Within PBEsol, hexagonal Pd2Ge [P-62m] is found to have a computed band gap of 0.00 eV.